Simulation summary

SrVO2Se in No. 123; DFT (LDA); lowest optical phonon frequency at Γ (imaginary shown as negative) -197.3 1/cm
CoNi3Ge2Si2 in No. 6; DFT-PBE; ΔHf -0.39 eV/atom
Ru5Ni in P-6m2; DFT-PBEsol; ΔHf 0.05 eV/atom
MoSiC2 in P63mc, -2% biaxial strain in the (0001) plane; DFT-PBE; lattice parameter along the a axis 3.051 angstrom; cell parameter along the c axis 11.30 angstrom; ρ 5.394 g/cc; mean nearest-neighbour distance 1.919 angstrom; minimum first-shell coordination distance d_min of Si 1.854 angstrom; longest Si bond length in the first coordination shell 1.952 angstrom